[HSE06] Ba4O3F in Pm-3m: calculated band gap = 0.00 eV
[PET-MAD-S 1.6 (machine-learned potential)] BeZnSi2Bi4 in I-4: volume = 29.0 Å³/atom